Calculated properties

Crystal, Space group, System, Method, Remark, Result
orthorhombic CaGe₂O₅, -, -, r²SCAN+D3(BJ), -, theoretical largest energy gap near the Fermi level 3.873 eV; theoretical energy gap between occupied and unoccupied states 3.873 eV
Ni₆In₂N, #225, "V_In⁰, vs. pure elements, 36 atoms/cell", r²SCAN, -, formation enthalpy 2.0 eV
indium niobate, #13, "Cd_In, substitution level 1/4", mTASK, -, net magnetic moment of the simulation cell (spin only) 1 μ_B; highest spin magnetic moment among all atomic sites 0.165 μ_B
CeHg, Pm-3m, "(110) surface, 8.0 Å film", LDA, doubtful: it includes the strain energy of another functional's geometry, surface energy 1.0 J m-2
Nb3Ru, Fm-3m, "neutral C interstitial, 32-atom cell", AM05, -, DOS near EF (about ±0.4 eV) 0.617 states/eV per atom
Y₃RhPd₂In₂Sn, #8, "V_Y⁰ (site 2 of 2), 27-atom simulation cell", r²SCAN, -, DOS near EF (about ±0.4 eV) 0.620 states/eV per atom
SrRuGa, P4/nmm, "(101) surface, 15.1 Å film", r²SCAN, -, surface energy 1.1 J m-2
V₃FeN, #63, -, HISS, -, DOS near EF (about ±0.4 eV) 0.512 states/eV per atom